Computed values

Crystal, Space group, Method, r2SCAN phonon-limited temperature coefficient of resistivity α at 300 K with any correction for spin-orbit coupling [% per K]
LaPt5, P6/mmm, "Ziman's formula (on r²SCAN's electron-phonon coupling, with PBEsol's spin-orbit correction)", 0.345